| formula | space group | system | functional | adsorption energy of whole CO2 in r2SCAN [eV] |
|---|---|---|---|---|
| RbSn3As3 | No. 62 | (0 0 1) face | DFT-r2SCAN | -0.24 |
| Sm4RhCu3 | Pmm2 | (001) surface | DFT-r2SCAN | -3.06 |
| BeCdSn2As4 | I-42m | (102) surface | DFT-r2SCAN | -0.17 |
| TaSiAs | P4/nmm | (001) surface | DFT-r2SCAN | -0.10 |
| SmGaSb2 | No. 20 | (1 3 1) face | DFT-r2SCAN | -0.93 |
| TaZnAl | Amm2 | (100) surface | DFT-r2SCAN | -1.99 |
| NaPb4Se5 | No. 71 | (1 0 5) face | DFT-r2SCAN | -0.24 |
| YIn2Sn | No. 123 | (1 1 1) face | DFT-r2SCAN | -0.32 |
| TlPb3Se4 | Cmmm | (010) surface | DFT-r2SCAN | -0.15 |
| LiCuIn4 | No. 97 | (1 1 0) face | DFT-r2SCAN | -0.71 |
| Cu19Sn16 | No. 1 | (0 1 -1) face | DFT-r2SCAN | -0.07 |
| SrRhSn4 | Cmcm | (010) surface | DFT-r2SCAN | -0.35 |